[DFT-r2SCAN] 4H-silicon carbide (P63mc, #186), P_Si–C_Si, 4H polytype, charge +1, C1 symmetry, local vibrational mode: the 4th highest of 7, mostly of atoms other than the defect's C and P, in a phonon gap (remark: its lab check passed, but had no case like this): vibrational frequency in the harmonic approximation = 698 cm-1, vibrational frequency in the harmonic approximation with the defect's C labelled as ¹³C rather than ¹²C = 696 cm-1